RPBE predicts that HfZrRu2 (1 1 0) (Fm-3m) (remark: on (110), with the saddle 0.23 eV below the gas) has a RPBE activation energy for H2O dissociation from the gas phase of 0.00 eV.
RPBE predicts that Nb2NiAs (1 0 0) (P2_1/m) (remark: on (100), O next to Nb, H to Nb and Ni) has a RPBE activation energy for H2O dissociation from the gas phase of 0.13 eV, a RPBE activation energy for H2O* dissociation of 0.50 eV and a H2O dissociation TS energy (RPBE) of 0.13 eV.
RPBE gives rock-salt TiN (1 0 0) (Fm-3m) (remark: on (100), O next to Ti, H to N and Ti) a RPBE activation energy for H2O dissociation from the gas phase of 0.22 eV, a RPBE activation energy for H2O* dissociation of 0.43 eV and a H2O dissociation TS energy (RPBE) of 0.22 eV.
RPBE gives ScRuSn (0 0 1) (I4/mmm) (remark: on (001), O next to Sc, H to Sc and Sn) a RPBE activation energy for H2O dissociation from the gas phase of 0.41 eV, a RPBE activation energy for H2O* dissociation of 0.94 eV and a H2O dissociation TS energy (RPBE) of 0.41 eV.